{"compound": "NbI5 + SiH4 → Nb(SiH3)I4 + HI (silylation, gas phase)", "method": "CCSD(T)//ωB97X-D3(BJ)", "remark": "not checked against measurements", "enthalpy of reaction at 298 K [kJ/mol]": 82.2}
{"compound": "gas-phase reaction Mo(CH2CHCH2)4 → Mo(CH2CHCH2)2 + CH2CHCH2CH2CHCH2", "method": "ωB97M(2)//PBE0-D3(BJ)", "remark": "the same calculation in ωB97M-V missed its lab check on main-group barriers; the saddle lies below the separated products; the products need a change of spin", "activation enthalpy at 298 K (one step) [kJ/mol]": 135.8}
{"compound": "α-Al2O3", "space_group": "R-3c", "system": "H interstitial paired with C at the Al position, charge -1, spin 1/2, about C1 symmetry, nucleus: O with 3 Al at 1.75 to 1.83 Å, 2.31 Å from the atom with the most spin", "method": "r2SCAN on HSE06 geometries", "remark": "this charge is never the stable one; in a test radical the isotropic part was over 25% off the all-electron value", "¹⁷O hyperfine coupling (A_xx + A_yy + A_zz)/3 [MHz]": -44.2, "¹⁷O anisotropic HFCC A_aniso (A∥ = A_iso + 2A_aniso) [MHz]": -11.0}
{"compound": "polar orthorhombic (Pca21) HfO2 with Sr on 6.25% of the cation sites and compensating vacancies on 3.12% of the O sites", "system": "film orientation (001), +2% biaxial strain, Hf30Sr2O62 simulation cell, one quasi-random structure", "method": "DFT-PBEsol", "remark": "not checked against measurements", "calculated bandgap energy (counting any defect levels) [eV]": 3.5}
{"compound": "Ir(111), with a quarter layer of O in fcc hollows (2×2)", "system": "C atom (in C14H17Ru; bonded to 3 H and C) of the adsorbed product of the step Ru(EtCp)2 → C14H17Ru* + H* (Ru(EtCp)2 dissociates at a C-H bond of an ethyl's CH3), coverage 0.98 per nm²", "method": "PBEsol ΔSCF on r2SCAN+rVV10 geometries", "remark": "not checked against measurements; the product may have lower forms", "core-level C 1s binding-energy shift (relative to C bonded to 3 H and C in gaseous Ru(EtCp)2, after adding the adsorbate-free surface's work function) [eV]": -0.32}
{"compound": "the gas-phase reaction ZnH2 + NH3 → ZnH(NH2) + H2", "method": "r2SCAN-D4//PBE0-D3(BJ)", "remark": "not checked against measurements; the barrier from the reactants' complex may be much higher", "single-step enthalpy barrier at 298 K from separated reactants [kJ/mol]": 82.7}
{"compound": "Pt2CdZn intermetallic", "space_group": "P4/mmm", "method": "LAK", "remark": "not checked against measurements", "ρλ along the a axis at constant λ [×10⁻¹⁶ Ω m²]": 12.6, "resistivity–mean free path product for transport along c, constant-λ approximation [×10⁻¹⁶ Ω m²]": 9.86, "product of bulk resistivity and electron mean free path, averaged over current directions, with constant mean free path [×10⁻¹⁶ Ω m²]": 11.5}
{"compound": "the aqueous conversion of [Co(C4H4NO2)(H2O)5]⁺ (octahedral, quartet, ligand bound by 1 amide N) to [Co(C4H4NO2)(H2O)4]⁺ (trigonal bipyramidal, quartet, ligand bound by 1 amide N)", "system": "balanced by liquid water; ligand, in any protonation state: succinimidate", "method": "ωB97M-V/SMD//B3LYP-D4 with no outer waters", "remark": "not checked against measurements", "standard-state Gibbs free energy change (25 °C) [kJ/mol]": 19.5}
{"compound": "diamond cubic Si", "space_group": "Fd-3m", "system": "Cr interstitial paired with B on a lattice site, most stable configuration of each charge state", "method": "DFT-HSE06", "Ω_rel for q = +1 with E_F at the valence-band maximum [Å³]": -8.2, "charge-state +1 relaxation volume, Fermi level pinned to the conduction band edge [Å³]": -11.1, "lower bound over defect orientations of the formation energy change per unit tensile biaxial strain in the (001) plane, charge +1, Fermi level at VBM [meV/%]": 31, "largest (most positive) strain derivative of the formation energy among defect orientations, (001) biaxial tension, charge state +1, Fermi level at the valence band maximum [meV/%]": 79, "rate of change of the formation energy with uniaxial-stress tensile strain along [110], q = +1, Fermi energy at the valence band edge, lowest value over orientations [meV/%]": 1, "strain coefficient of the formation energy (tension positive) for uniaxial loading along [110] with free lateral relaxation, most positive over orientations, charge +1, Fermi level at E_V [meV/%]": 49}
{"compound": "single Ca atom on freestanding monolayer h-BN with a tetravacancy (one N and its three nearest neighbours missing)", "system": "at the site where it adsorbs", "method": "r2SCAN+rVV10", "remark": "this method missed its lab check", "normal distance to the central plane of the 2D layer [Å]": 0.00}
{"compound": "gas-phase reaction HfCp2Cl2 + Si(OH)2(OSiH3)2 → Hf(OSi(OH)(OSiH3)2)Cp2Cl + HCl", "system": "second reactant: a molecular model of a geminal silanol; surface modeled: silica", "method": "transition-state theory with Eckart tunneling on PW6B95-D3(BJ)//ωB97X-D3(BJ)", "remark": "not checked against measurements; overstated, as the saddle lies below the reactants", "log10 k_HPL at 100 °C (k in cm³/molecule/s)": -16.4, "log10 k_HPL at 200 °C (k in cm³/molecule/s)": -16.7, "log10 k_HPL at 300 °C (k in cm³/molecule/s)": -17.0, "log10 k_HPL at 400 °C (k in cm³/molecule/s)": -17.1}
{"compound": "initially clean bixbyite In2O3(111) with 5.1 O atoms per nm² each replaced by 2 Cl", "system": "reaction O(surface) + 2 HCl(g) → 2 Cl(surface) + H2O(g), simulation cell with a 1.78 nm² cross-section parallel to the surface", "method": "rev-vdW-DF2//r2SCAN+rVV10", "remark": "not checked against measurements; a rebuilt layer, which a real surface needn't reach", "mean reaction energy between zero coverage and this coverage [eV]": -1.71, "average reaction energy from 3.4 per nm² to this coverage [eV]": -1.01}
{"compound": "polar Pca2₁ phase of Hf0.5Zr0.5O2 with 6.25 cat.% Ge", "system": "epitaxial constraint: polar phase (001), biaxial strain -3%, orientation of lowest energy for this phase, 1 SQS, Hf15Zr15Ge2O64", "method": "DFT (LDA)", "remark": "not checked against measurements", "energy relative to the polar orthorhombic Pca2_1 film [meV per formula unit]": -57.5}
{"compound": "cleavage of the AlH2(C2H4)–H bond in gas-phase AlH3(C2H4)", "method": "r2SCAN-D4//ωB97X-D3(BJ)", "remark": "not checked against measurements", "bond dissociation energy D_0 [eV]": 2.61}
{"compound": "interstitial C at the (011) twin boundary in MnP-type NiSi", "system": "1.51 solute atoms per nm²", "method": "r2SCAN + Landauer transport", "remark": "this method missed its lab check on pure metals' clean boundaries; may not be converged", "RA_doped − RA_clean [fΩ m²]": -0.17, "resistance–area product (RA) [fΩ m²]": 1.66, "⟨R⟩, average electron reflection probability [%]": 48.4, "ballistic Landauer conductance per unit area [×10¹⁵ S/m²]": 0.2907}
{"compound": "the reaction Ru(CH2CHCHCH2)(CO)3(g) + 4 HCOOH(g) → Ru(s) + 11 CO(g) + 7 H2(g)", "method": "r2SCAN+rVV10//rev-vdW-DF2", "remark": "this method missed its lab check, putting depositions too far uphill", "electronic energy change of the reaction, ΔE [eV]": 13.23, "Gibbs free energy of reaction at 200 °C and 1 bar partial pressure of each gas [eV]": 2.72, "Gibbs free energy of reaction at 300 °C and 1 bar partial pressure of each gas [eV]": 0.93, "Gibbs free energy of reaction at 400 °C and 1 bar partial pressure of each gas [eV]": -0.86}
{"compound": "splitting of surface-bound SiBrCl into surface-bound SiCl and one bromine adatom on the silicon/titanium-terminated (131) face of C54 TiSi2 (a-axis shortest, c-axis longest)", "method": "r2SCAN+rVV10//rev-vdW-DF2", "remark": "the same calculation in rev-vdW-DF2 missed its lab check; further bonds break past the saddle", "forward activation barrier from the adsorbed reactant [eV]": 0.01}
{"compound": "the aqueous cleavage of the Ge-S bond of Ge(OH)3-SGeH3 (a cluster model of sulfur-passivated germanium) by HF with H3O⁺", "system": "3 further explicit waters, etchant at 1 mol/L, its parts already together, associative path", "method": "ωB97M-V/C-PCM//B3LYP-D4", "remark": "this method missed its lab check; in ωB97M-V/SMD it lies below a neighboring minimum, so is no barrier from that side", "ΔG_TS1 referenced to the separate reactants (Ge–F bond making and H transfer, T = 25 °C) [kJ/mol]": 46.1, "ΔG(TS3, Ge–S cleavage) vs. separated reactants at 25 °C [kJ/mol]": 40.6}
{"compound": "methylated amorphous SiO2 (a model of SiOCH), with 2.8 Si-CH3 and 1.4 OH per nm², carrying the product of O-H* + Ru(EtCp)(dmpd) → O-Ru(EtCp)* + Hdmpd", "system": "reaction Ru(EtCp)* + H2 → RuH(EtCp)* + H* (with that H on an atom that held the fragment), surface cell area 1.45 nm², p = 10 Pa", "method": "transition-state theory on r2SCAN+rVV10", "remark": "not checked against measurements; one patch of a glass that a learned potential made; the precursor's own reaction is doubtful; the product can fall back, so it assumes a further step that takes 1 s; the slab may have a lower form", "lg(r_net / s⁻¹) per site, competing pathways excluded, T = 150 °C": -16.0, "lg(r_net / s⁻¹) per site, competing pathways excluded, T = 250 °C": -14.9, "lg(r_net / s⁻¹) per site, competing pathways excluded, T = 350 °C": -14.2, "lg(r_net / s⁻¹) per site, competing pathways excluded, T = 450 °C": -13.6}
{"compound": "single Ti atom on free-standing monolayer 1H-WSe2 with a single W vacancy", "system": "adatom arriving from the upper side, at its relaxed position, 80-atom periodic layer", "method": "HSE06+rVV10 on r2SCAN+rVV10 geometries", "HOMO level, with the atom-side vacuum level as zero [eV]": -5.51, "LUMO level, with the atom-side vacuum level as zero [eV]": -4.92}
{"compound": "MoF6 adsorbed on the clean Cu2O(111) surface", "system": "molecular adsorption, coverage 0.81 nm⁻²", "method": "RPBE-D3//r2SCAN+rVV10", "remark": "not checked against measurements; partly dissociated, with a bond stretched by over 18%; the gap nearly closes, so it's sensitive to the cell and method; distant slab atoms move, so it may depend on the cell's size; the surface is metastable, as it has a lower form", "electronic adsorption energy ΔE_ads, exothermic negative [eV]": -1.60}
{"compound": "clean W(110) surface", "system": "reaction Ru(tmm)(CO)3 → Ru(tmm)(CO)2* + CO* (Ru(tmm)(CO)3 = tricarbonyl(trimethylenemethane)ruthenium) at a full inhibitor layer of 3-hexyne (bound by hexyne → C6H9* + ½ H2; 3.4 per nm²), surface cell area 1.48 nm², p = 10 Pa", "method": "transition-state theory on r2SCAN+rVV10", "remark": "not checked against measurements; a higher saddle may lie on the way; with estimated vibrations", "lg(r_net / s⁻¹) per site, competing pathways excluded, T = 150 °C": -29.2, "lg(r_net / s⁻¹) per site, competing pathways excluded, T = 250 °C": -24.2, "lg(r_net / s⁻¹) per site, competing pathways excluded, T = 350 °C": -20.8}
{"compound": "3C-SiC", "space_group": "F-43m", "system": "Ta interstitial, atoms exchanged with reservoirs of the pure elements", "method": "DFT-HSE06", "remark": "a lower state may be missing; an unsure finite-size correction; a hybrid suits this metal reservoir poorly; not checked against measurements", "formation energy E_f of the defect with charge +5 for a Fermi level at the top of the valence band [eV]": 5.33}
{"compound": "NiAl intermetallic", "space_group": "Pm-3m", "system": "slip by 1/2[1-11] on the (110) plane, ε_xx = ε_yy = −2%, with x and y in the plane", "method": "LDA on r2SCAN geometries", "remark": "not checked against measurements", "γ_us (normal relaxation only) [mJ/m²]": 927, "generalized stacking fault energy (GSFE) at the end of the slip path, relaxed only normal to the fault plane [mJ/m²]": 792}
{"compound": "amorphous In-Ga-Zn oxide (In:Ga:Zn = 2:1:2)", "system": "Ga atom (neighbours O at 1.85, 1.87, 1.94, 1.98 and 1.98 Å; nearest metal Ga at 2.81 Å; 2.54 Å from the defect) at interstitial H (charge +1; as a hydroxyl; nearest metals Ga at 2.3 Å, Ga at 2.5 Å, Zn at 2.7 Å, Ga at 3.3 Å and In at 3.3 Å)", "method": "LAK ΔSCF on r2SCAN geometries", "remark": "not checked against measurements; a learned potential made the glass; includes a lasting rearrangement of the glass; without the cell's charged background, about 0.2 eV higher per unit of positive charge", "XPS chemical shift ΔE_b of the Ga 2p level relative to its mean in the defect-free film [eV]": 0.02}
{"compound": "h-BN", "space_group": "P63/mmc", "system": "interstitial F", "method": "r2SCAN+rVV10", "QTAIM charge of the F atom with the defect in the -1 charge state [e]": -0.87}
{"compound": "inward diffusion of O at the Al/Sc-terminated Al3Sc(111) surface", "system": "1.1 O atoms/nm², from its most stable site up to 2.15 Å deep to that 2.15 to 4.3 Å deep", "method": "RPBE + harmonic transition-state theory on rescaled rev-vdW-DF2 geometries and vibrations", "remark": "not checked against measurements", "decadic logarithm of the 200 °C rate coefficient in s⁻¹": 8.5, "decadic logarithm of the 300 °C rate coefficient in s⁻¹": 9.3, "decadic logarithm of the 400 °C rate coefficient in s⁻¹": 9.8}
{"compound": "Si44N62H26 model of a-SiN:H with 20% hydrogen content", "system": "one CH4 molecule, one supercell's bottleneck, ring window of 6 Si + 6 N atoms, centered 1.77 Å from the nearest atom of the guest-free host, minimum contact distance d(H–H) = 1.62 Å", "method": "r2SCAN on r2SCAN+rVV10 geometries", "remark": "not checked against measurements; the glass is a bond-switching model", "energy barrier for permeation from the gas phase to the highest saddle point on the most favourable path through the glass [eV]": 4.12, "diffusion activation energy E_D (maximum along the most favourable pathway through the glass, measured from the most stable site) [eV]": 3.40}
{"compound": "zincblende InP", "system": "Ga at the P position, spin magnetic moments of 0 and 1 μB in charge states +4 and +3, respectively, metastable in charge state +3", "method": "HISS", "remark": "it has rearranged away from the named sites; one charge is never the lowest (negative U)", "mass-weighted displacement ΔQ between charge states +4 and +3 [amu^½ Å]": 4.97, "maximum atomic displacement between charge states +4 and +3 [Å]": 0.38}
{"compound": "fluorinated w-ZnO(10-10) (11.9 F/nm²)", "system": "ligand transfer F* + SiHCl(CH3)2 → H* + SiFCl(CH3)2, which hands H to a top Zn atom (originally bonded to 4 F and 1 O), simulation cell with a 1.34 nm² cross-section parallel to the surface", "method": "rev-vdW-DF2//r2SCAN+rVV10", "remark": "r2SCAN+rVV10 missed its lab check on barriers; other bonds change too; the surface is metastable, as it has a lower form", "intrinsic activation energy (relative to the adsorbed reactant) [eV]": 0.59, "E_TS − E_separated reactants [eV]": 0.14, "barrier for the reverse step, starting from the adsorbed products [eV]": 0.87, "overall activation barrier including product desorption (maximum energy increase from any state to a subsequent one) [eV]": 0.62}
{"compound": "Σ11 (110) twist grain boundary in bcc Mo", "method": "RPBE", "remark": "the same calculation in r2SCAN missed its lab check", "γ_GB [J/m2]": 0.985}
{"compound": "freestanding (001)-oriented Hf0.5Zr0.5O2 thin film 6 cation layers thick, cut from the ferroelectric orthorhombic Pca2_1 phase", "system": "polar axis c, Hf and Zr in alternate planes, with 1 × (O²⁻ added on the positive face and O²⁻ taken off on the negative face) per 26 Å² cell, faces named by its polarization as cut", "method": "r2SCAN+rVV10", "remark": "not checked against measurements; the film left that phase as it relaxed, and what it became depends on the search; rough, as the bare film leaves this phase", "energy change relative to the bare film per pair of surface charges added (negative = favorable) [eV]": -0.440}